Computed values

DFT-r2SCAN run on Pd3ZnIn2 in P4/mmm, #123, Pt_Pd (next to 4 In, 6 Pd and 4 Zn), 1 out of 12 finished: density of states within about 0.4 eV of the Fermi level = 0.352 states/eV per atom
DFT-PBEsol run on Hf5Fe4Pd in P4/mmm, #123 finished: elastic constant C33 = 312.3 GPa, elastic constant C44 = 61.08 GPa, Poisson's ratio (Hill average) = 0.320, longitudinal speed of sound in a polycrystal = 4.625 km/s, transverse speed of sound in a polycrystal = 2.380 km/s, elastic Debye temperature = 318.7 K
DFT-HSE06 run on LiCa2NSe in P4/mmm, #123, Xe_i⁰, 40-atom supercell finished: computed widest gap near the Fermi level = 1.673 eV, computed gap between filled and empty levels = 1.673 eV
HISS run on V3Ga2 in P4/mbm, #127 finished: computed band gap = 0.00 eV